Calculated properties

Crystal, Case, Theory, Remark, Result
clean Si(100) p(2×2) with buckled dimers, "reaction AlMe2Cl → AlMeCl* + Me* (dissociative adsorption), simulation cell of area 1.18 nm²", r2SCAN+rVV10, -, ZPE contribution to the adsorption energy of the intact reactant 0.03 eV; ZPE contribution to the product energy relative to the separated reactants 0.07 eV
Ge(100)(2×1) with two Cl atoms per dimer (one on each Ge), "etch step (*Ge)2GeCl2 + H2O(g) → (*Ge)GeCl2(OH) + *GeH (H2O breaking the Ge-Ge back bond; once the site has reacted with 1 Cl2), in-plane cell area of 1.28 nm²", r2SCAN+rVV10, includes the strain of a crowded layer, "change in zero-point energy upon adsorption, before reaction 0.07 eV; ΔZPE_rxn (separated reactants → product) 0.01 eV"
clean InN(11-20), "reaction Mg(C5H5)2(g) → MgC5H5* + C5H5* (dissociative adsorption; MgC5H5 goes to the N atom and C5H5 to the In atom) at two top atoms that face each other across a trough (bare In and bare N), 1.40 nm² cell", r2SCAN+rVV10, -, "change in zero-point energy on adsorption, before reaction 0.00 eV; change in zero-point energy from the separated reactants to the product -0.05 eV"
hydroxylated (101) face of α-cristobalite (SiO2) bearing 4.9 Q³ silanols per nm², "etch step (*O)ZrF3 + HF(g) → *OH + ZrF4(g) (HF breaking the last Zr-O back bond; once the site has reacted with 2 HF; Zr in place of the reacting Si atom; the site also has a dative bond to *OH), in-plane cell area of 1.63 nm²", r2SCAN+rVV10, -, "change in zero-point energy upon adsorption, before reaction 0.08 eV; ΔE_ZPE (separated reactants → separated products) 0.04 eV"
clean β-Ga2O3(010) surface, "etch step COF2(g) → COF (on 1 Ga and 1 O) + F (on 2 Ga), with the surface's Ga-O parted (COF2 breaking its C-F bond), in-plane cell area of 1.37 nm²", r2SCAN+rVV10, "the surface is metastable, as it has a lower form", "change in zero-point energy upon adsorption, before reaction 0.04 eV; ΔZPE_rxn (separated reactants → product) 0.05 eV"
unmodified (-111) face of monoclinic-phase ZrO2, "etch step *ZrBr + HBr(g) → *ZrBr-Br + H (on 1 O), where Br is shared with Zr (HBr splitting its H-Br bond; once the site has reacted with 1 HBr), cell area 1.33 nm²", r2SCAN+rVV10, -, ZPVE correction to the adsorption energy before reaction 0.02 eV
hydrogen-passivated Si0.5Ge0.5(100)-2×1 surface with a single H bonded to every dimer atom, "etch step (*Ge)2(*SiH)Ge• + Cl2(g) → (*Ge)2(*SiH)GeCl + Cl(g) (the dangling bond taking Cl from Cl2), in-plane cell area of 1.22 nm²", r2SCAN+rVV10, one random arrangement of the alloy; without the halogen atom's spin-orbit coupling, "change in zero-point energy upon adsorption, before reaction 0.01 eV"
CuCl(110) surface, "ligand transfer Cl* + Hhfac → hfac* + HCl, which hands hfac to a top Cu atom (originally bonded to 3 Cl), cell area 1.60 nm²", r2SCAN+rVV10, "the whole slab distorted, so it may not be the real surface", ZPVE correction to the adsorption energy before reaction 0 eV